compound, symmetry, functional, result
SmCu2Sn2, P4/nmm, "a learned potential, on slabs that it relaxed and DFT didn't", "mean surface energy of the equilibrium shape, from slabs that a learned potential relaxed and DFT didn't 1.17 J/m²; share of the equilibrium shape on its main form of face, from slabs that a learned potential relaxed and DFT didn't 24 %; flatness of the equilibrium shape, from slabs that a learned potential relaxed and DFT didn't 1; elongation of the equilibrium shape, from slabs that a learned potential relaxed and DFT didn't 1.06; sphericity of the equilibrium shape, from slabs that a learned potential relaxed and DFT didn't 0.98"
Ca₅MnO₆, C2/m, hybrid DFT (HSE06), calculated band gap 4.4 eV